Calculated properties

HISS predicts that oxygen vacancy near the a-Al2O3/a-SiO2 interface (z = 5.2 Å into a-Al2O3 (z = 0 at interface 1), bonding neighbors: 4 Al) (remark: one site in one model; the glass itself may hold the carrier; not converged with the cell's size; the same calculation in HSE06 missed its lab check) has an Et − Ev (0/-2), a-Al2O3 of 5.86 eV.